- reaction Si2Cl6* → 2 SiCl3* on Co/Si-terminated CoSi(100) precovered with 13.7 Si per nm², 1.17 nm² surface supercell: RPBE//rev-vdW-DF2 (remark: the barrier may be too low, as DFT didn't follow the whole path; DFT didn't follow the whole path) energy of the transition state relative to the gas-phase reactant 1.14 eV